Simulation summary

DFT (LDA) gives CeLi4Sn2 (R-3m) (temperature: 300) an undoped Seebeck coefficient at 300 K on which both scattering models agree of 253 uV/K.
DFT (r2SCAN) predicts that BaLi2Mg2Si2 (R-3m) (temperature: 300) has an undoped Seebeck coefficient at 300 K on which both scattering models agree of -12 uV/K.